First-principles data

| crystal | symmetry | system | theory | remark | net moment [μB per atom] |
|---|---|---|---|---|---|
| TaMoIr2Co4 | Cmmm, #65 | [001] axis strained uniaxially by -1.5% | r2SCAN | - | 0.29 |
| vanadium(IV) selenide | P-3m1, #164 | spin-polarized, FM | AM05+SOC | doubtful | 0.00 |
| Fe2Cu4InGa | P4/mmm, #123 | - | MGGAC | - | 0.71 |
| Ni4ZnO8 | R-3m, #166 | - | HSE06 | - | 0.15 |